Simulation summary

compound, theory, work of separation [J/m²], shortest distance across [Å], interface dipole [eV]
Ca3Ti2O7 (110) [Cmc21] covered by yttrium scandate (110) [Pnma], r²SCAN+rVV10, 2.23, 1.87, 1.22